Simulation summary

[SG4] monoclinic Y3Sc2AlN6 (C2/m, monoclinic) (remark: doubtful: it includes the strain energy of another functional's geometry): ΔH_f = -1.61 eV/atom
[PET-MAD-S 1.6 (machine-learned potential)] orthorhombic Pt5Pd4 (Immm, orthorhombic): ΔH_f = -0.05 eV/atom
[SG4] Cd6S5Se (C222): ΔH_f = -0.55 eV/atom
[HSE06] rhombohedral Rh2AgSn4 (R-3m, rhombohedral) (remark: doubtful: it includes the strain energy of another functional's geometry): ΔH_f = -0.40 eV/atom
[r2SCAN] trigonal RuRh2Co2 (P3m1, trigonal): ΔH_f = 0.08 eV/atom
[HSE06] tetragonal K4Mg4As2BiSb (I4mm, tetragonal): ΔH_f = -0.69 eV/atom
[PET-OMat-S+D3(BJ) (machine-learned potential)] orthorhombic ZrGeSSe3 (Cmc21, orthorhombic): ΔH_f = -0.84 eV/atom
[PBEsol] TaNb3Co4P4 (Pm): ΔH_f = -1.00 eV/atom
[r2SCAN+rVV10] monoclinic Pb4Cd3S5Te2 (Cm, monoclinic): ΔH_f = -0.63 eV/atom
[BEEF-vdW] LaBiO3 (Pnma) (remark: doubtful: it includes the strain energy of another functional's geometry): ΔH_f = -2.39 eV/atom
[r2SCAN] triclinic Al7P4SbAs2 (P1, triclinic): ΔH_f = -0.62 eV/atom
[LDA] Na2LiMoO3F3 (R3): ΔH_f = -2.70 eV/atom
[vdW-DF3-opt2] tetragonal Mo5Al3 (I4/mcm, tetragonal) (remark: doubtful: it includes the strain energy of another functional's geometry): ΔH_f = -0.13 eV/atom
[r2SCAN-L] monoclinic PdPt3P2Te6 (C2/m, monoclinic) (remark: doubtful: it includes the strain energy of another functional's geometry): ΔH_f = -0.25 eV/atom
[vdW-DF3-opt2] orthorhombic LaYCu2Hf4N8 (Amm2, orthorhombic) (remark: doubtful: it includes the strain energy of another functional's geometry): ΔH_f = -1.54 eV/atom
[PET-MAD-S 1.6 (machine-learned potential)] monoclinic MoVS4 (C2/m, monoclinic), two-dimensional (2D) nanosheet, 1 monolayer (remark: doubtful: it includes the strain energy of another functional's geometry): ΔH_f = -1.01 eV/atom